DFT results

crystal	system	method	remark	result
the reaction CH2C(C)C(C)CH2* → CH2C(C)CC* + CH2* on Al/Ru-terminated RuAl(110)	-	optB88-vdW//rev-vdW-DF2	not checked against measurements	reaction energy (each species adsorbed separately) 0.50 eV
bond-breaking step Si2H6* → SiH3SiH2* + H* on oxygen-precovered ruthenium (10-15), 8.9 O nm⁻²	1.35 nm² cell	rev-vdW-DF2	not checked against measurements; it may split as it lands; the layer rearranges into a higher form than its reference, and a lower one may exist; an adsorbate has partly split; an adsorbed state may be short-lived; the search may have missed a lower arrangement of the layer	reaction energy (each species adsorbed separately) -1.23 eV
AlH(CH3)* → Al(CH3)* + H* on Al/Cu-terminated η2-CuAl(001) (axes b < c < a)	-	rev-vdW-DF2	this method puts whole depositions too far uphill	reaction energy (each species adsorbed separately) 0.35 eV
splitting of an adsorbed C2H6 molecule into 2 CH3 adspecies on Rh(100)	-	r²SCAN+rVV10//rev-vdW-DF2	not checked against measurements	reaction energy (each species adsorbed separately) -0.08 eV
reaction Sc(cyclo[C(CH2)CHCHCHCH])(MeCp)* → Sc(MeCp)* + cyclo[C(CH2)CHCHCHCH]* on Sc/Si-terminated ScSi(010) (axes c < a < b)	-	rev-vdW-DF2	this method puts whole depositions too far uphill	reaction energy (each species adsorbed separately) 0.82 eV
amorphous phase of SrTiO3	reaction Sr-O + HF → Sr-F + H-O of one molecule with one Sr-O bond, lowest found in a search over such bonds	PBE0-D3(BJ) on r²SCAN+rVV10 geometries	the same calculation in r2SCAN+rVV10 missed its lab check on reaction energies; a learned potential made the glass; the search is unsure in glasses with a metal; the attacked bond doesn't fully break	reaction energy (from the free gas and the empty glass, negative if favourable) -2.16 eV
reaction cyclo[C(CH2)CCHCHCH]* → cyclo[C(CH)CCHCHCH]* + H* on Si-terminated PtSi(011) (axes b < a < c) precovered with 15.8 Si per nm²	1.58 nm² cell	rev-vdW-DF2	not checked against measurements; the surface itself rearranges; the layer rearranges into a lower form than its reference; an adsorbed state may be short-lived; the search may have missed a lower arrangement of the layer	reaction energy (each species adsorbed separately) 0.33 eV
SiBCN (amorphous, 8 at% H, model formula Si28B24N54C8H10)	reaction Si-C + CH3OH → Si-OCH3 + H-C of one molecule with one Si-C bond, at one 1.9 Å bond picked as typical, with the attacked Si bonded to 2 N and 2 C, and the leaving C to 2 B and 2 Si at angles of 95°, 115° and 130° to the bond	rev-vdW-DF2 on r²SCAN+rVV10 geometries	the same calculation in r2SCAN+rVV10 missed its lab check on reaction energies; the glass is a bond-switching model; other bonds change too; this glass's gap and easiest reactions may be those of defects; the attacked bond doesn't fully break	reaction energy (from the free gas and the empty glass, negative if favourable) 2.42 eV
the reaction SiHCl3* → SiCl3* + H* on Si-terminated TaSi2(10-12) precovered with 7.9 Si per nm²	1.53 nm² cell	RPBE//rev-vdW-DF2	not checked against measurements	reaction energy (each species adsorbed separately) -0.09 eV
reaction Si2H6* → 2 SiH3* on Ni-terminated δ-Ni2Si(100) (axes b < a < c) precovered with 2.9 CH2CHCH2 per nm²	1.05 nm² cell	rev-vdW-DF2	not checked against measurements; the layer rearranges into a higher form than its reference, and a lower one may exist; it may split as it lands	reaction energy (each species adsorbed separately) -0.51 eV
reaction AlH(N(CH3)3)* → Al(N(CH3)3)* + H* at aluminum-terminated NiAl(100)	-	RPBE//rev-vdW-DF2	this method puts whole depositions too far uphill	reaction energy (each species adsorbed separately) -0.45 eV
amorphous phase of GeSe2	reaction Ge-Se + HBr → Ge-Br + H-Se of one molecule with one Ge-Se bond, at one 2.36 Å bond picked as typical, with the attacked Ge bonded to 4 Se, and the leaving Se to 2 Ge at an angle of 102° to the bond	r²SCAN on r²SCAN+rVV10 geometries	the same calculation in r2SCAN+rVV10 missed its lab check on reaction energies; a learned potential made the glass	reaction energy (from the free gas and the empty glass, negative if favourable) 0.66 eV
elementary step COH* → OH* + C* on Ni2Al3(10-11) with Al termination	-	r²SCAN+rVV10//rev-vdW-DF2	not checked against measurements	reaction energy (each species adsorbed separately) -2.54 eV
bond scission in Ta(CH3)3(NH2)Cl2* to give Ta(CH3)3Cl2* and NH2* on the N-terminated ε-TaN(10-11) slab	-	optB88-vdW//rev-vdW-DF2	this method puts whole depositions too far uphill; a bond is so stretched that an adsorbate may be little more than its pieces; a pose with a barely broken bond is lower	reaction energy (each species adsorbed separately) -1.72 eV
Si(100)-(2×1), with one F on each dimer atom	etch step (*Si)2(*SiF)SiF → the surface without it + SiF2(g) (SiF2 leaving, with its neighbour's F; doped with P; P in place of a subsurface Si, two bonds from the site), 1.18 nm² cell	RPBE//r²SCAN+rVV10	not checked against measurements; a state is metallic, and so sensitive to the k-mesh; for the first to leave a perfect terrace; for very heavy doping, and the dopant's effect is uncertain by about 0.1 eV	reaction energy (to the adsorbed products, before desorption) 3.27 eV
(2×1) Ge(100) with one hydrogen atom chemisorbed on each atom of the surface dimers	etch step (*Ge)Ge(OH)3 + H2O(g) → *GeH + Ge(OH)4(g) (H2O breaking the last Ge-Ge back bond; once the site has reacted with 2 H2O), 1.28 nm² cell	rev-vdW-DF2//r²SCAN+rVV10	not checked against measurements; may include the relief of strain in an etched pit	reaction energy (from the separated reactants to the separated products) 0.36 eV; reaction energy (from the separated reactants to the adsorbed products, before desorption) -0.12 eV; desorption energy of the gaseous product 0.47 eV
Si2N2O (amorphous, surface groups per nm²: 1.7 NH2, 3.4 OH, 3.4 NH)	etch step (*N)(*O)2SiF + H2O(g) → (*O)2SiF(OH) + *NH (H2O breaking the Si-N back bond), at the Si that starts bonded to F at 1.59, O at 1.62, O at 1.62 and N at 1.70 Å, whose 1.70 Å bond breaks, 1.18 nm² cell	r²SCAN+rVV10	not checked against measurements; its edge-sharing tetrahedra may be unusually reactive; one patch of a glass that a learned potential made; one site of one small amorphous model; the path runs on past a lower adduct; the surface is metastable, as it has a lower form	reaction energy (from the separated reactants to the product) -0.33 eV
the reaction Si2H6* → SiH3SiH2* + H* on Si-terminated tetragonal WSi2(112) precovered with 14.5 Si per nm²	1.24 nm² cell	optB88-vdW//rev-vdW-DF2	not checked against measurements; the surface itself rearranges; the layer rearranges into a lower form than its reference; an adsorbed state may be short-lived; the search may have missed a lower arrangement of the layer	reaction energy (each species adsorbed separately) -1.30 eV
CH3CH2CH* → CH3CH2C* + H* on Si/Ti-terminated Ti5Si3(0001)	-	RPBE//rev-vdW-DF2	not checked against measurements; the program warned about an electronic state	reaction energy (each species adsorbed separately) -1.01 eV
phosphosilicate glass with one P to eight Si (modelled as Si32P4O74)	reaction P-O + H2S → P-SH + H-O of one molecule with one P-O bond, at one 1.58 Å bond picked as typical, with the attacked P bonded to 4 O, and the leaving O to 2 P at an angle of 132° to the bond	r²SCAN on r²SCAN+rVV10 geometries	the same calculation in r2SCAN+rVV10 missed its lab check on reaction energies; the glass is a bond-switching model	reaction energy (from the free gas and the empty glass, negative if favourable) 1.63 eV
the reaction MoCl5* + H* → MoCl4* + HCl* on Mo/Si-terminated tetragonal MoSi2(110)	-	r²SCAN+rVV10//rev-vdW-DF2	this method puts whole depositions too far uphill	reaction energy (each species adsorbed separately) 0.59 eV
CH3C(CH2)OH* → CH3C(CH)OH* + H* on Pt(111)	-	RPBE//rev-vdW-DF2	not checked against measurements	reaction energy (each species adsorbed separately) 0.10 eV
otherwise clean 2×2 adatom reconstruction of Si(111)	reaction F* + H* → HF(g) (recombinative desorption) at an adatom and the nearest rest atom (Si-F and Ge-H), 1.54 nm² cell	HSE06-D3(BJ)//r²SCAN+rVV10	not checked against measurements	reaction energy (to the separated products) 2.46 eV; reaction energy (to the adsorbed products, before desorption) 2.13 eV; desorption energy of the gaseous product 0.34 eV
wurtzite-phase ZnO(0001) ALD starting surface with 5.6 bridging hydroxyls (OH) per nm²	reaction OH* + MeOH → OMe* + H2O (surface group's replacement), 1.08 nm² cell	HSE06-D3(BJ)//r²SCAN+rVV10	not checked against measurements; the polar slab has an unscreened field; the product isn't quite the equation's	reaction energy (from the separated reactants to the separated products) 0.03 eV; reaction energy (from the separated reactants to the adsorbed products, before desorption) -1.28 eV; desorption energy of the gaseous product 1.31 eV